{"compound": "monoclinic Ca1 Cl6 K2 V1", "space_group": "P21/c", "method": "DFT (PBE)", "total magnetic moment per atom [μB/atom]": 0.00}
{"compound": "hexagonal molybdenum trichloride", "space_group": "P63/mcm", "method": "r2SCAN+U+rVV10", "total magnetic moment per atom [μB/atom]": 0.00}
{"compound": "monoclinic Ca3 Mg2 P4 Sr1", "space_group": "P21", "method": "r2SCAN meta-GGA", "total magnetic moment per atom [μB/atom]": 0.00}
{"compound": "orthorhombic cesium hexafluoroiodate(V)", "space_group": "Cmcm", "method": "DFT (PBE)", "total magnetic moment per atom [μB/atom]": 0.00}
{"compound": "rhombohedral F3 Rb1", "space_group": "R-3m", "method": "HSE06 hybrid DFT", "total magnetic moment per atom [μB/atom]": 0.00}
{"compound": "triclinic Cl6 Cs2 Fe2 O1", "space_group": "P-1", "method": "r2SCAN+U+rVV10", "total magnetic moment per atom [μB/atom]": 0.00}
{"compound": "triclinic As3 I1 O1 S5", "space_group": "P-1", "method": "r2SCAN+D4", "total magnetic moment per atom [μB/atom]": 0.00}
{"compound": "MgP2O6", "space_group": "C2/c", "method": "r2SCAN+rVV10", "total magnetic moment per atom [μB/atom]": 0.00}
{"compound": "CoFe2O4", "space_group": "Imma", "measured": "CoFe2O4 (Fd-3m): saturation moment per atom 0.543 μB", "method": "HSE06 hybrid DFT", "total magnetic moment per atom [μB/atom]": 0.43}
{"compound": "trigonal iridium ditelluride", "method": "r2SCAN+D4", "total magnetic moment per atom [μB/atom]": 0.00}
{"compound": "Ca2MgWO6", "space_group": "P21/c", "method": "r2SCAN meta-GGA", "total magnetic moment per atom [μB/atom]": 0.00}
{"compound": "tetragonal Cl2 F4 Rb3 Ti1", "space_group": "P4/mmm", "method": "r2SCAN+U", "total magnetic moment per atom [μB/atom]": 0.00}
{"compound": "monoclinic Ni3 Se1 Si1", "space_group": "P21/m", "method": "r2SCAN+rVV10", "remark": "the magnetic order is undecided", "total magnetic moment per atom [μB/atom]": 0.09}
{"compound": "triclinic F9 K2 Ti2", "space_group": "P1", "method": "r2SCAN+U", "total magnetic moment per atom [μB/atom]": 0.08}
{"compound": "tetragonal Mg2 P2 Sr1", "space_group": "I4/mmm", "method": "LAK", "total magnetic moment per atom [μB/atom]": 0.00}
{"compound": "BaCuFeF7", "space_group": "Cc", "method": "r2SCAN meta-GGA", "total magnetic moment per atom [μB/atom]": 0.00}